First-principles data

WMoTe₄ (P-6m2, hexagonal), aluminum incorporated on the molybdenum sublattice (AlMo), site fraction 1/4 by PET-OMat-S (machine-learned potential) (remark: doubtful: it includes the strain energy of another functional's geometry) => substitution energy 1.91 eV
TaSnS₄, bismuth incorporated on the tantalum sublattice (BiTa) in a sheet, site fraction 1/6 by DFT (PBEsol) (remark: doubtful) => substitution energy 2.05 eV
WMoSeTe₃ (P3m1, trigonal), bismuth incorporated on the tungsten sublattice (BiW), site fraction 1/4 by rev-vdW-DF2 => substitution energy 3.05 eV
ZrTa₄C₅ (R-3m, rhombohedral), chlorine incorporated on the carbon sublattice (ClC) (site 2 of 3), site fraction 1/20 by DFT (r2SCAN) => substitution energy 2.36 eV
B20 CoSi (P213), Mn substituting for Co, 1 in 16 by MACE-MPA-0 (machine-learned potential) => substitution energy 0.30 eV
TiV₃Al₂C₂ (P3m1, trigonal), cadmium incorporated on the aluminum sublattice (Cd(Al)) (next to 6 Al and 6 V), site fraction 1/8 by DFT (PBEsol) => substitution energy 0.96 eV
SnSi₄C₅ (P3m1, trigonal), germanium incorporated on the silicon sublattice (GeSi) (site 4 of 4), site fraction 1/16 by SevenNet-0 (machine-learned potential) => substitution energy 1.21 eV
YCuAsP (P4/nmm, tetragonal), hafnium incorporated on the yttrium sublattice (HfY), site fraction 1/8 by DFT (r2SCAN) => substitution energy 1.22 eV
C54 TiSi₂, molybdenum incorporated on the titanium sublattice (MoTi), site fraction 1/12 by DFT (PBEsol) => substitution energy 0.17 eV
Si₇Ge (P-43m, cubic), tin incorporated on the germanium sublattice (SnGe), site fraction 1/4 by DFT (LDA) => substitution energy 0.47 eV
TaMoS₄ (P-6m2, hexagonal), iodine incorporated on the sulfur sublattice (IS) (next to 3 Mo), site fraction 1/36 by PBE+D3(BJ) => substitution energy 0.85 eV
NaLaO2 (R-3m), Zn substituting for Na, 1 in 7 by DFT (PBEsol) => substitution energy 2.71 eV
NbAsP (C2/m, monoclinic), oxygen incorporated on the phosphorus sublattice (OP), site fraction 1/12 by DFT (PBE) (remark: doubtful: it includes the strain energy of another functional's geometry) => substitution energy -0.37 eV
GeSe₂ (P-3m1, trigonal), aluminum incorporated on the germanium sublattice (AlGe), site fraction 1/9 by SevenNet-0 (machine-learned potential) (remark: doubtful: it includes the strain energy of another functional's geometry) => substitution energy -1.30 eV
laitakarite (Bi₄Se₃), nitrogen incorporated on the selenium sublattice (NSe) (3-fold site), site fraction 1/12 by rev-vdW-DF2 => substitution energy 2.70 eV
GaAl₃O₆ (P1, triclinic), silicon incorporated on the aluminum sublattice (SiAl) (site 2 of 3), site fraction 1/9 by optB88-vdW (remark: doubtful: it includes the strain energy of another functional's geometry) => substitution energy 4.05 eV